Calculated properties

* silanol-terminated SiO₂ (α-cristobalite, (101) face) with 4.9 single ≡Si–OH sites per nm², C atom (in C2H5OSb; bonded to 3 H and C) of the adsorbed product of the step O-Sb(OEt)2* + H → O-Sb(OEt)* + EtOH (earlier: Sb(OEt)3 binds at O-H and loses OEt as EtOH), surface coverage 0.61 nm⁻²: HSE06 ΔSCF on r2SCAN+rVV10 geometries (remark: its lab check passed, but had no case like this; the product may have lower forms; less sure, as electrons probably drifted into a level that the hole pulls down) C 1s binding energy (referenced to the vacuum level of the adsorbate-free surface, calibrated to one measured line) 289.93 eV
* clean Ru(0001), C atom (bonded to H, 2 C and Hf; one of 6 alike) of intact adsorbed HfCp2Me2, surface coverage 0.99 nm⁻²: PBEsol ΔSCF on r2SCAN+rVV10 geometries (remark: its lab check passed, but had no case like this; partly dissociated, with a bond stretched by over 18%) C 1s binding energy (referenced to the Fermi level, calibrated to one measured line) 284.55 eV
* clean Co(0001), C atom (bonded to H, 2 C and Ru, and to Co of the surface) of intact adsorbed RuCp2, surface coverage 1.19 nm⁻²: PBEsol ΔSCF on r2SCAN+rVV10 geometries (remark: its lab check passed, but had no case like this; partly dissociated, with a bond stretched by over 18%; at best metastable, as a reacted form is lower) C 1s binding energy (referenced to the Fermi level, calibrated to one measured line) 284.33 eV
* β-Si3N4(0001) with 6.0 NH2 and 6.0 NH per nm², C atom (in a molecule with no bond to the surface; bonded to 3 H and Hf) of intact adsorbed Hf(MeCp)2Me(OMe), coverage 0.67 per nm²: HSE06 ΔSCF on r2SCAN+rVV10 geometries (remark: its lab check passed, but had no case like this) C 1s binding energy (referenced to the vacuum level of the adsorbate-free surface, calibrated to one measured line) 287.29 eV